Computed values

When cubic cadmium telluride (space group F-43m) (under (001)[100] shear, all other stress components relaxed) is calculated with RPBE, the true (Cauchy) shear stress when sheared by 21% is 3.54 GPa, the true (Cauchy) shear stress when sheared by 24.5% is 4.05 GPa, the true (Cauchy) shear stress when sheared by 28% is 4.48 GPa, the true (Cauchy) shear stress when sheared by 29.5% is 4.61 GPa, the true (Cauchy) shear stress when sheared by 31.5% is 4.45 GPa and the true (Cauchy) shear stress when sheared by 35% is 3.50 GPa.
When trisilylamine adsorbed on chlorinated rutile TiO2(110), with 2.6 terminal Cl and 2.6 bridging Cl per nm² (coverage 0.87 per nm², reacted: split into Si2NH7 (unbound) and SiH2Cl (with Cl from the surface, on O), 1 Si-N and 1 Si-H bonds opened and 1 N-H bond formed) is calculated with r²SCAN+rVV10 (remark: not checked against measurements; electrons probably enter the slab's conduction band, so it's sensitive to the cell and method; depends on the slab's thickness; other products may be lower), the reactive chemisorption energy, gas-phase reference (negative = exothermic) is -2.01 eV.
When CH4 adsorbed on Al/Cu-terminated η2-CuAl(001) (axes b < c < a) is calculated with rev-vdW-DF2, the C–H bond length in the adsorbate is 1.10 angstrom.
When Nb on Pd's site at the 1/2⟨110⟩ edge dislocation in Pd (space group Fm-3m) (Burgers vector 1/2⟨110⟩, line along ⟨112⟩, glide plane (111), one defect per 9.5 Å of line) is calculated with RPBE on PBEsol geometries (remark: the same calculation in r2SCAN missed its lab check in other metals), the defect–dislocation interaction energy, with attraction counted as positive is 0.00 eV.
We ran PBEsol ΔSCF on r²SCAN+rVV10 geometries on a surface Ga atom (bonded to 4 O, and to Cl of the adsorbate; 0.3 Å below the adsorbate-free surface's top heavy atom) beside intact adsorbed MoO2Cl2 on bare β-Ga2O3(010) (coverage 0.73 per nm²) (remark: its lab check passed, but had no case like this; the surface is metastable, as it has a lower form; at best metastable, as a reacted form is lower) and found that its Ga 2p3/2 binding energy shift relative to the substrate peak is -0.02 eV.
When Si_Al in zinc-blende aluminum antimonide (defect charge -1, off-center Si resembling an interstitial next to a vacancy, scattering by free carriers excluded, 1e20 defects per cm³) is calculated with PBEsol (partly with r²SCAN force constants) + T-matrix and Boltzmann transport (remark: the same calculation in r2SCAN missed its lab check on dopants that give free carriers; the defect's scattering is probably a little low; from a small supercell, whose images affect the defect strongly), the mean phonon scattering rate at 0.5 THz due solely to defect-induced IFC changes is 0.25 ns⁻¹, the mean phonon scattering rate at 1 THz due solely to defect-induced IFC changes is 17 ns⁻¹, the mean phonon scattering rate at 1.5 THz due solely to defect-induced IFC changes is 90 ns⁻¹, the mean phonon scattering rate at 2 THz due solely to defect-induced IFC changes is 87 ns⁻¹ and the mean phonon scattering rate at 3 THz due solely to defect-induced IFC changes is 84 ns⁻¹.
We ran r²SCAN+rVV10 on the band of the Si-O stretch of OH bonded to Si (mixed with the motion of the slab's own bonds; the higher in wavenumber of 2 such; 2 modes per cell) at the reacting site after the step O-H* + SiMe3(NC4H8) → O-SiMe2(NC4H8)* + CH4 on α-cristobalite SiO2(101) with 4.9 single silanols per nm² (1.6 nm² cell) (remark: not checked against measurements; the product may have lower forms) and found that its infrared band strength per cell for out-of-plane polarisation is 62 km/mol.
When polar Pca2₁ HfO2 containing Cr on 12.5% of cation sites together with compensating O-site vacancies on 3.12% of O sites (zero pressure, single Hf28Cr4O62 SQS realization, uniform (no nucleation or domain walls) switching via Pbcm with through-plane O displacement past the cations) is calculated with LDA (remark: the same calculation in r2SCAN+rVV10 missed its lab check; includes an atom's hop to another site; real films switch at far lower fields), the Ec,int from the path's maximum slope, forward direction is 24.0 MV/cm and the Ec,int from the path's maximum slope, backward direction is 25.4 MV/cm.